Simulation summary

At the GGA-PBE level, Er9W4Mn (P63/mmc) shows a lattice parameter a of 9.401 Å and a unit-cell parameter c of 8.793 Å.
At the GGA-PBEsol level, Li2GeWO6 (P4/m) shows a V/N of 10.1 Å3/atom.
According to MACE-MPA-0 (machine-learned potential), NbZrTi2O8 (P-4m2) has a V/N of 10.8 Å3/atom.
According to r²SCAN, Fe4STe3 (Pmm2) (+2% biaxial strain in the (100) plane, other dimensions held) has a DOS near EF (about ±0.2 eV) of 0.626 states/eV per atom, a spin polarisation near the Fermi level of 12.98 % and a largest atomic spin magnetic moment of 2.638 Bohr magnetons.
At the GLLB-SC level, yttria (R-3c) shows a conduction-band effective mass of 0.50 m₀.
According to GGA-PBEsol, GaSc4InN6 (C2/m) has a V/N of 11.2 Å3/atom.
At the GGA-PBEsol level, W15Co (Pm-3m) shows a net magnetic moment μ of 0.11 μB/atom.
According to SevenNet-0 (machine-learned potential), TiSi2C3 (P6_3mc) has a formation energy from the elements of -0.26 eV/atom.
According to GGA-PBEsol, RuFeZn2 (P4/mmm) (at 6 gigapascals) has a DOS near EF (about ±0.2 eV) of 0.723 states/eV per atom, a mean carrier speed at the Fermi energy of 3.767 10⁵ m/s, a spin polarisation near the Fermi level of -51.52 % and a largest atomic spin magnetic moment of 2.567 Bohr magnetons.
At the GGA-PBEsol level, GaY2N3 (P3m1) shows a V/N of 15.7 Å3/atom.
At the MACE-MPA-0+D3(BJ) (machine-learned potential) level, corundum-type rhodium sesquioxide (biaxial ε∥ = -0.75%, (10-10) plane) shows an E_strained − E_unstrained of 1.145 meV/atom and a ⟨σ∥⟩ (tension positive) of -2.240 GPa.
At the r²SCAN level, Hf3C2 (P63/mmc) (remark: doubtful) shows a V/N of 15.1 Å3/atom.
At the HSE06@PBE level, Li2SbNbO6 (P4/m) shows a calculated minimum direct band gap of 4.327 eV.
According to GGA-PBEsol, MnNi2Co (P3m1) has a V/N of 10.3 Å3/atom.
According to PET-OMat-S (machine-learned potential), FeCoB2 (P21/m) has a lowest Γ-point phonon frequency excluding acoustic modes (imaginary reported as negative) of 191.7 1/cm.
At the GGA-PBE level, ordered CoNiAs1.5P0.5 (Pmm2) shows a DOS near EF (about ±0.2 eV) of 0.621 states/eV per atom.
According to LDA, Pb2CGe (P-4m2) has a DOS near EF (about ±0.2 eV) of 0.311 states/eV per atom, a mean carrier speed at the Fermi energy of 3.933 10⁵ m/s, an elastic stiffness constant C11 of 59.81 GPa, an elastic stiffness constant C12 of 78.60 GPa, an elastic stiffness constant C13 of 54.12 GPa and an elastic stiffness constant C33 of 72.31 GPa.
At the GFN1-xTB (tight binding) level, anatase titania (I4_1/amd) (biaxial ε∥ = +1.6%, (100) plane) shows an E_strained − E_unstrained of 1.745 meV/atom and a ⟨σ∥⟩ (tension positive) of 1.647 GPa.
At the MACE-MPA-0 (machine-learned potential) level, CdCuS2 (R3m) shows a lowest Γ-point phonon frequency excluding acoustic modes (imaginary reported as negative) of 31.65 1/cm.
At the r²SCAN level, PrNi2Sb2 (I4/mmm) (at 1.5 GPa) (remark: not the ground state) shows a V/N of 20.1 Å3/atom.
At the GGA-PBE level, yttrium scandate (P3m1) shows a formation energy from the elements of -3.47 eV/atom.
According to PET-OMat-S (machine-learned potential), Ga3P2As (P3m1) (+1.5% strain applied along the [0001] axis) has an E_strained − E_unstrained of 2.100 meV/atom and a σ_uniaxial (tensile > 0) of 2.047 GPa.
According to LAK, ZnTiO3 (R3c) (on the lattice of ZnZrO3) has a calculated minimum direct band gap of 3.708 eV. In the lab, unstrained ZnTiO3 (R-3) shows a band gap of 3.06 eV.
At the GGA-PBEsol level, As2SiO5 (Cmc2_1) shows a calculated electronic band gap of 3.21 eV.
At the GGA-PBE level, La3AlO6 (Amm2) shows a D_calc of 6.005 g/cm³, an average distance from each atom to its closest neighbor of 2.128 Å, a lattice parameter a of 3.872 Å, a cell length b of 9.648 Å, a unit-cell parameter c of 7.991 Å and a mean distance d_avg of the 4 nearest atoms from the Al site of 1.919 Å.
According to PET-MAD-S 1.6 (machine-learned potential), YScGaN3 (P3m1) (remark: without LO-TO splitting) has an ω_max(Γ) of 663 1/cm.
According to GGA-PBE, ordered Cr2S1.5Se1.5 (R3) has a net magnetic moment μ of 0.00 μB/atom.
According to GGA-PBEsol, Si5Ge4Sn (R3m) (at 1 GPa) has a DOS near EF (about ±0.2 eV) of 0.099 states/eV per atom.
According to SevenNet-0 (machine-learned potential), ordered PdGe0.5Si0.5 (Pmc2_1) has a lowest Γ-point phonon frequency excluding acoustic modes (imaginary reported as negative) of 52.70 1/cm.
According to HSE06@PBE, a sheet of PbSe (+2.4% biaxial strain in its plane) has a calculated electronic band gap of 1.74 eV.
At the PET-OMat-S (machine-learned potential) level, A7 antimony (ε_biax = +3.6% in the (0001) plane, all other strains zero) shows a lowest Γ-point phonon frequency excluding acoustic modes (imaginary reported as negative) of 115.7 1/cm.
At the GGA-PBE level, NbMnP (Pnma) (-3% strain applied along the [010] axis) shows a net magnetic moment μ of 0.38 μB/atom.